DFT results

Within HSE06 ΔSCF on r2SCAN+rVV10 geometries, a C atom (in C5H13O2Si; bonded to 2 H, C and Si) of the adsorbed product of the step O-H* + Si(nPr)(OMe)3 → O-Si(nPr)(OMe)2* + MeOH on non-crystalline SiO2 carrying 4.1 OH per nm² of surface (adsorbed at an areal density of 0.69/nm²) (remark: not checked against measurements; one small patch, and a learned potential made the glass; the surface is metastable, as it has a lower form; the product may have lower forms) is found to have a core-level C 1s binding-energy shift (relative to C bonded to 2 H, C and Si in gaseous Si(nPr)(OMe)3) of 0.61 eV.